First-principles data

A Ga atom (bonded to 4 O; 3.72 Å from the defect) at interstitial H (charge -1; as a hydroxyl; nearest metals Ga at 2.6 Å, Zn at 2.6 Å, Zn at 2.7 Å, In at 3.0 Å and Ga at 3.2 Å) in a-InGaZnO4 was studied in r2SCAN (remark: such values missed their lab check; a learned potential made the glass; it may ionize in a larger cell; metals trap two of the electrons, and in HSE06 such forms are almost never as stable as charge +1; includes a lasting rearrangement of the glass), where its gallium-71 quadrupolar coupling C_Q equals 22.6 MHz and its asymmetry parameter of the nuclear quadrupole interaction equals 0.30.